crystal  symmetry  system  theory  Al-N bond length (most elongated bond of this type) under a shear strain of 0% [Å]  Al-N bond length (most elongated bond of this type) under a shear strain of 1.4% [Å]  Al-N bond length (most elongated bond of this type) under a shear strain of 3.5% [Å]  Al-N bond length (most elongated bond of this type) under a shear strain of 7% [Å]  Al-N bond length (most elongated bond of this type) under a shear strain of 10.5% [Å]  Al-N bond length (most elongated bond of this type) under a shear strain of 14% [Å]
aluminum nitride  P63mc  WZ, (10-11)[-12-10] shear loading, other σij = 0  r2SCAN  1.887  1.891  1.897  1.907  1.918  1.930